Simulation summary

solid Nd(C12H22NO2)3 (C12H22NO2 has SMILES CCC(C=C([O-])C(C)(C)C)=NCCOC), molecular crystal, space group P-1, 2 formula units per primitive cell / rev-vdW-DF2 / lowest optical phonon wavenumber at Γ 24 cm-1